DFT results

When TiO2 (I41/amd) is measured, the band gap is 3.28 eV (anatase, commercial powder, 9 m2/g). When anatase titania is calculated with revTPSS, the computed band gap is 2.22 eV.
When Al3PAsSb in Cm is calculated with HSE06@PBE, the computed smallest direct gap is 1.474 eV.
When tetragonal ordered InP0.5Sb0.5 in P-4m2 (P-4m2 site ordering, fraction of unlike pairs = 33%) is calculated with PBE+D3, the computed band gap is 0.00 eV.
When a 2D sheet of MoNbSe4 (+1.6% equibiaxial in-plane strain) is calculated with PBE, the density of states within about 0.2 eV of the Fermi level is 0.586 states/eV per atom, the energy relative to the unstrained cell is 5.408 meV/atom and the mean in-plane stress, positive in tension is 1.751 N/m.
Experiment gives GaSb (F-43m) a formation enthalpy of -43.9 kJ/mol (298 K). We ran PBEsol on gallium antimonide and found that its energy of formation is -0.14 eV/atom.
When calcite-type cobalt(II) carbonate (+3% [0001] uniaxial strain, lateral dimensions fixed) is calculated with PBE, the mean distance to the nearest neighbour is 1.466 Å, the shortest distance from C to its first shell of neighbours is 1.297 Å and the longest distance from C to its first shell of neighbours is 1.297 Å.
When a 2D sheet of Al2GaIn3Se4Te2 (uniaxial strain εxx = +0.75%, x ∥ shortest lattice vector) is calculated with PBE0@PBE, the computed smallest direct gap is 3.024 eV.
As measured, Al (Fm-3m) has a density of 2.7 g/cm³ (cubic, 293 K) and a = 4 Å (fcc, 298 K). When aluminum is calculated with PBEsol, the density is 2.769 g/cm³, the mean distance to the nearest neighbour is 2.839 Å, the lattice constant a is 4.015 Å and the shortest distance from Al to another atom is 2.839 Å.